First-principles data

r2SCAN predicts that SrV2O5 (No. 59) has an incompressibility of 71 GPa.
r2SCAN predicts that TaPt2 (No. 63) has a density of 19.62 g/cm^3, an energy relative to competing phases of -64 meV/atom, a cohesive energy of 7.26 eV per atom and an electronic density of states at the Fermi level N(E_F) of 0.35 per eV per atom.
r2SCAN predicts that Sc2FeIr5B2 (P4/mbm) has a density of 14.11 g/cm^3, an energy relative to competing phases of -40 meV/atom, a cohesive energy of 6.89 eV per atom and an electronic density of states at the Fermi level N(E_F) of 0.24 per eV per atom.
r2SCAN gives Sr3OTe2 (Pnma) a ΔH_f of -2.30 eV per atom.